Calculated properties

gaseous NiBr(NH2), name: amidobromonickel; G0W0@ωB97X-D3(BJ)//ωB97X-D3(BJ) (remark: not checked against measurements); IE of occupied level 7, numbered from the top with degenerate levels merged 11.3 eV; IE of occupied level 8, numbered from the top with degenerate levels merged 11.4 eV; IE of occupied level 9, numbered from the top with degenerate levels merged 11.6 eV; IE of occupied level 10, numbered from the top with degenerate levels merged 12.1 eV; IE of occupied level 11, numbered from the top with degenerate levels merged 12.4 eV; IE of occupied level 12, numbered from the top with degenerate levels merged 13.0 eV
hydroxylated anatase TiO₂(001) slab with 4.7 terminally bound OH per nm² of surface, Hf atom (bonded to 3 N and 5 C) of intact adsorbed HfCp(NMe2)3, adsorbed at an areal density of 0.78/nm²; r²SCAN ΔSCF on r²SCAN+rVV10 geometries (remark: its lab check passed, but had no case like this; the real surface's full reconstruction is left out; its calibration, in a metal, may not carry over; at best metastable, as a reacted form is lower; less sure for a transition metal in a compound); Hf 4f7/2 binding energy (referenced to the vacuum level of the adsorbate-free surface, calibrated to one measured line) 21.16 eV
amorphous InGaZnO_x (In/Ga/Zn molar ratio 5/1/6), In atom (bonded to 5 O; to 6 O without the defect; 2.49 Å from the defect) at an O vacancy with one H 2.5 Å away (charge -1; as H on metal; the missing O was bonded to 2 In and 2 Zn; the metals nearest to the vacant site are In at 1.6 Å, In at 1.9 Å, In at 2.5 Å, Zn at 2.5 Å and Zn at 2.8 Å); HSE06 on r²SCAN geometries (remark: such values missed their lab check, which had only other elements; a learned potential made the glass; it may ionize in a larger cell; metals trap two of the electrons, and in HSE06 such forms are almost never as stable as charge +1; includes a lasting rearrangement of the glass; the sign means little, as η is near 1); ¹¹⁵In quadrupolar coupling constant C_Q 140 MHz
zinc blende aluminum arsenide [#216], Al(As), M_tot = 1 μ_B at q = -1, M_tot = 0 μ_B at q = -2; DD-r²SCAN; transition level ε(-/2-) measured from the VBM 1.75 eV; transition level ε(-/2-) measured down from the CBM 0.60 eV
W at the Σ13 (431)[-111] symmetric tilt grain boundary in fcc Cu, substituting for Cu, 1.02 solute atoms per nm²; LAK + Landauer transport (remark: the same calculation in r2SCAN missed its lab check on pure metals' clean boundaries; may not be converged); solute-induced increase in specific grain boundary resistance 0.262 fΩ m²; specific resistance (resistance × area) 0.409 fΩ m²; average reflection probability R 32.1 %; conductance per area from the Landauer formula 0.7850 ×10¹⁵ S/m²
HfZrO4 [Pc], Ta on Hf's site next to a vacancy of O, polar orthorhombic phase, Hf and Zr in alternate (001) planes, charge -3, on the O site with 2 Zr at 2.04 to 2.16 Å and 1 Hf at 2.13 Å, atom: O with 1 Ta at 2.07 Å, 1 Zr at 2.08 Å and 1 Hf at 2.11 Å, 2.1 Å from the defect; PBEsol ΔSCF on r²SCAN geometries (remark: such values missed their lab check); oxygen 1s core-electron binding energy minus its value at the same site in the defect-free lattice -0.50 eV; O 1s core-level binding energy shift relative to the average over O sites in the perfect crystal -0.73 eV
reaction Ru(CH2CHCH2)2(cod)* → Ru(CH2CHCH2)2* + cod* on Ru(0001) precovered with 7.5 O per nm², 1.59 nm² cell, cod: 1,5-cyclooctadiene; r²SCAN+rVV10//rev-vdW-DF2 (remark: the same calculation in rev-vdW-DF2 missed its lab check on clean surfaces' barriers; the clean surface's value is doubtful; it binds differently on the clean surface); ΔΔE_TS (covered − clean, each vs. gas phase) 0.09 eV
OH-terminated α-cristobalite SiO₂(101) with 4.9 single Si-OH groups per nm², band of the bend of NH bonded to Hf and N (the lower in wavenumber of 2 such; one mode per cell) at the reacting site after the step O-HfCl3* + Me2NNH2 → O-HfCl2(NHNMe2)* + HCl (earlier: HfCl4 binds at O-H and loses Cl as HCl), cell area 1.6 nm²; DFT-PBEsol (remark: not checked against measurements; the product may have lower forms; less sure, as it couples to atoms that were held; rough, from few k-points); in-plane IR intensity per cell (x + y) 0.1 km/mol
amorphous In-Zn-O with In:Zn = 2:1, In atom (bonded to 5 O; 3.00 Å from the defect) at an O vacancy (charge +2; the missing O was bonded to 3 In and 1 Zn; nearest metals Zn at 2.1 Å, In at 2.4 Å, In at 2.5 Å, In at 3.0 Å and Zn at 3.7 Å); DFT-r2SCAN (remark: such values missed their lab check, which had only other elements; a learned potential made the glass; includes a lasting rearrangement of the glass); ¹¹⁵In quadrupolar coupling constant C_Q -309 MHz; EFG tensor asymmetry 0.83
alpha-Al2O3 [R-3c], Mo on Al's site, net spin 2 μB at charge +1 and 3 μB at charge 0; HISS (remark: such values missed their lab check); emission linewidth at 0 K for electron capture by the +1 charge state 0.79 eV; emission linewidth at 0 K for hole capture by the 0 charge state 0.77 eV
silicon vacancy on the silicon/tungsten-terminated (103) face of WSi₂ in the C11b structure, non-reconstructed surface; PBEsol + transition-state theory with r²SCAN vibrations (remark: the same calculation in r2SCAN missed its lab check on pure metals' adatoms; this ideal face wouldn't be stable in equilibrium; may not be converged with the cell's size); log10 of the surface mass-transport diffusivity δD (cm³/s) at 100 °C along [010], stoichiometric crystal -42.5; log10 of the surface mass-transport diffusivity δD (cm³/s) at 300 °C along [010], stoichiometric crystal -31.4; log10 of the surface mass-transport diffusivity δD (cm³/s) at 400 °C along [010], stoichiometric crystal -28.3
zinc blende Si₀.₅Ge₀.₅, Fe(Si), an ordered alloy, charge -2, spin 2, about Td symmetry, nucleus: Ge with 4 Si at 2.40 Å, 8.21 Å from the atom with the most spin, mean of 24 alike; DFT-HSE06 (remark: the isotropic part lacks core polarization); principal HFCC A(⁷³Ge), smallest in magnitude 0.95 MHz; ⁷³Ge hyperfine principal value A_2 (ordered by magnitude) 0.98 MHz; ⁷³Ge A-tensor eigenvalue of largest magnitude 0.99 MHz
iridium monosilicide (IrSi) [#62], Mo hopping between interstitial positions, c > a > b; PBEsol on r²SCAN geometries (remark: not checked against measurements); activation energy for migration in the [010] direction 1.48 eV; E_m (3D) 1.70 eV; solution energy at the highest saddle point, relative to bulk Mo 4.70 eV
monoclinic HfO2 [P21/c], Ca on Hf's site next to Zr on Hf's site, charge -1, spin 1/2, about C1 symmetry, nucleus: O with 1 O at 2.13 Å and 4 Hf at 2.21 to 2.34 Å, 2.13 Å from the atom with the most spin; r²SCAN on HSE06 geometries (remark: this charge is never the stable one); ¹⁷O quadrupole coupling constant -5.53 MHz; local spin population from Voronoi analysis 0.348 electrons
(111) facet of In₂O₃ in the bixbyite structure, hydroxylated to 3.4 bridging OH per nm², O atom (in C2H6InO3; bonded to 2 O) of the adsorbed product of the step O-InMe2* + O3 → O-InMe(CH2-OOOH)* (earlier: InMe3 binds at O-H and loses Me as CH4), adsorbed at an areal density of 0.56/nm²; PBEsol ΔSCF on r²SCAN+rVV10 geometries (remark: not checked against measurements; the product may have lower forms; less sure, as electrons probably drifted into a level that the hole pulls down); core-level O 1s binding-energy shift relative to O bonded to 2 O in gaseous O₃ -8.19 eV
wurtzite gallium nitride, Sc(Ga)-Nᵢ associate, M_tot = 1 μ_B at q = 0, M_tot = 0 μ_B at q = -1; DFT-HSE06; transition level ε(0/-) measured from the VBM 2.40 eV; transition level ε(0/-) measured down from the CBM 0.81 eV
H-occupied O vacancy in amorphous Sn-Zn oxide with Sn:Zn = 1:1, one H–Zn bond (1.73 Å) and one H–Sn bond (1.87 Å), first O neighbour of H at 2.57 Å, defect in the -1 charge state; DFT-r2SCAN (remark: a learned potential made the glass; this method's wavenumbers just missed their lab check); top harmonic frequency among the H vibrations 1534 cm⁻¹; net charge on H by Bader partitioning -0.47 e
amorphous InGaZnO₄, Zn atom (bonded to 4 O; 2.52 Å from the defect) at interstitial H (charge +1; as a hydroxyl; nearest metals In at 2.5 Å, Zn at 2.5 Å, Zn at 2.5 Å, Ga at 2.8 Å and Zn at 3.1 Å); DFT-r2SCAN (remark: not checked against measurements; a learned potential made the glass; without the cell's charged background, about 0.2 eV higher per unit of positive charge; with the core hole its sign may differ); Zn 1s binding energy shift in the initial-state approximation, relative to the Zn mean in the pristine film 0.53 eV; ΔE_B(Zn 1s, initial state) with respect to the same site in the defect-free cell 0.41 eV
NiAl [Pm-3m], interstitial N; DFT-r2SCAN (remark: not checked against measurements); formation energy relative to the most stable N site in the extreme Ni-rich limit, where a native defect has zero formation energy 0.02 eV
gaseous MoCl(PMe3), name: chloro(trimethylphosphine)molybdenum; binary-encounter-Bethe (BEB) theory on G0W0 levels//ωB97X-D3(BJ) (remark: not checked against measurements); maximum total electron-impact ionization cross section 24.4 Å²; electron kinetic energy at the ionisation cross-section peak (E_peak) 65 eV
gas-phase reaction between TaF₅ and GeH₃ yielding TaF₄ and GeH₃F by abstraction; ωB97M-V//ωB97X-D3(BJ) (remark: this method missed its lab check on activation energies; the saddle lies below the separated products; strong spin-orbit coupling is left out); activation enthalpy at 298 K relative to the separated reactants on the doublet surface 36.1 kJ mol⁻¹
zinc-blende GaAs [F-43m], Cr migration by the interstitial mechanism, path: the lowest for long-range travel, charge +1; DFT-PBEsol (remark: the same calculation in r2SCAN missed its lab check); ΔV_m (> 0 if the migration barrier rises under compression) 5.9 Å³; biaxial strain sensitivity of the activation energy for migration, (001) plane, tension positive -28 meV/%; smallest signed change in migration barrier per unit tensile strain over all orientations, uniaxial stress along [110] -21 meV/%; max. dE_m/dε over orientations (uniaxial stress ∥ [110], tensile ε > 0) -7 meV/%
amorphous InGaZnO_x (In/Ga/Zn molar ratio 2/3/1), O atom (bonded to 1 In, 1 Ga and 2 Zn; to 1 In, 1 Ga and 1 Zn without the defect; 3.99 Å from the defect) at interstitial H (charge -1; as a hydroxyl; nearest metals Zn at 2.3 Å, Ga at 2.5 Å, In at 2.7 Å, In at 3.0 Å and Ga at 3.1 Å); DFT-r2SCAN (remark: such values missed their lab check; a learned potential made the glass; it may ionize in a larger cell; metals trap two of the electrons, and in HSE06 such forms are almost never as stable as charge +1; includes a lasting rearrangement of the glass; the sign means little, as η is near 1); nuclear quadrupole coupling constant C_Q of ¹⁷O 2.80 MHz; EFG tensor asymmetry 0.90
reaction Al(CH₃CH(CH₂)CH₃)2* + CuCl* → Al(CH₃CH(CH₂)CH₃)2Cl* + Cu* on Al/Cu-terminated η2-CuAl(001) (axes b < c < a); harmonic transition-state theory on r²SCAN+rVV10//rev-vdW-DF2 (remark: the same calculation in rev-vdW-DF2 missed its lab check on barriers); log10(k_f/s⁻¹) at 200 °C, per site at unit coverages 9.3; log10(k_f/s⁻¹) at 300 °C, per site at unit coverages 9.9; log10(k_f/s⁻¹) at 400 °C, per site at unit coverages 10.4; common logarithm of the rate constant of the back reaction in s⁻¹ per site, at 300 °C and unit coverages 11.5